- a-GaZnO (Ga:Zn = 1:5), O atom (bonded to 4 Zn; 2.75 Å from the defect) at interstitial H (charge -1; as H on metal; nearest metals Zn at 1.6 Å, Zn at 1.6 Å, Zn at 2.8 Å, Zn at 2.9 Å and Zn at 3.2 Å): HSE06 on r2SCAN geometries (remark: such values missed their lab check; a learned potential made the glass; usually not the lowest form at this charge; includes a lasting rearrangement of the glass) ¹⁷O quadrupolar coupling constant C_Q -2.75 MHz
- amorphous Ga-Zn oxide (Ga:Zn = 1:2), O atom (bonded to 1 Ga and 2 Zn; to 2 Ga and 2 Zn without the defect; 3.14 Å from the defect) at interstitial H (charge -1; as a hydroxyl; nearest metals Zn at 2.4 Å, Zn at 2.5 Å, Zn at 2.6 Å, Zn at 2.6 Å and Ga at 3.2 Å): r²SCAN (remark: such values missed their lab check; a learned potential made the glass; metals trap two of the electrons, and in HSE06 such forms are almost never as stable as charge +1; includes a lasting rearrangement of the glass) ¹⁷O quadrupolar coupling constant C_Q 4.57 MHz, η (EFG) 0.25